monoclinic HfO2 (P21/c), S on O's site, charge +3, spin 1/2, on the O site with 3 Hf at a mean 2.08 Å, about C1 symmetry, nucleus: Hf with 7 O at 2.02 to 2.24 Å and 1 S at 3.23 Å, 3.23 Å from the atom with the most spin | r2SCAN on HSE06 geometries (remark: this charge is never the stable one; the isotropic part lacks core polarization) | isotropic component of the ¹⁷⁷Hf hyperfine tensor 8.28 MHz | ¹⁷⁷Hf anisotropic hyperfine parameter b (A∥ = a + 2b) 1.07 MHz